DFT results

NbW3 (Fm-3m)
functional: r2SCAN
density of states within about 0.4 eV of the Fermi energy: 0.379 states/eV per atom
enthalpy of mixing ΔH_mix with respect to pure Im-3m niobium and Im-3m tungsten: -45.89 meV/atom

TaW2Mo2 (Fmm2), (010) surface, 4.5 Å film
functional: EAM (force field)
surface formation energy: 2.3 J/m²